DFT results

At the PBE+SOC level, a (001) film of Pd (about 10 Å thick, with Au for the outermost Pd) shows an electronic density of states near the Fermi level (within about 0.2 eV) of 1.209 states/eV per atom.
According to DFT-LDA, the hexagonal close-packed Ti (10-10) surface (5.0 Å thick film) has an electronic density of states near the Fermi level (within about 0.2 eV) of 2.005 states/eV per atom.
At the GGA-PBE level, the MgAl4 (10-11) surface (R-3m) (7.6 Å thick film) (remark: doubtful) shows an electronic density of states near the Fermi level (within about 0.2 eV) of 0.446 states/eV per atom.
According to PW91, a film with its surfaces parallel to the (110) planes of ReRh (~10 Å slab cut parallel to {100} of the cubic parent structure, with Pt occupying the outermost Rh sites) has an electronic density of states near the Fermi level (within about 0.2 eV) of 1.195 states/eV per atom.
At the GGA-PBEsol level, the WMo (100) surface (Cmmm) (9.4 Å thick film) shows an electronic density of states near the Fermi level (within about 0.2 eV) of 0.991 states/eV per atom.
At the GGA-PBE level, the 1T-PdTe2 (10-10) surface (17.7 Å thick film) shows an electronic density of states near the Fermi level (within about 0.2 eV) of 0.433 states/eV per atom.
According to r²SCAN, the YAlSi (100) surface (Cmcm) (6.0 Å thick film) has an electronic density of states near the Fermi level (within about 0.2 eV) of 0.459 states/eV per atom.
At the GGA-PBE level, the Ti2MnCo (110) surface (P4/mmm) (8.3 Å thick film) (remark: doubtful) shows an electronic density of states near the Fermi level (within about 0.2 eV) of 1.088 states/eV per atom.